compound, symmetry, functional, result
Ag2SiTe2S, Cmc21, r2SCAN+rVV10, V/N 26.4 Å³ per atom
HgGa4As4S, R3m, hybrid DFT (HSE06), highest principal lattice thermal conductivity at 300 K from the Peierls–Boltzmann equation with the HSE06 hybrid functional 9.13 W/(m·K)
Mg2Nb2O7, C2/m, DFT (r2SCAN), bulk modulus B0 110 GPa
CdIn3AsTe4, P1, DD-r2SCANH with spin-orbit coupling, lowest direct band-to-band transition energy minus band gap in DD-r2SCANH 0.00 eV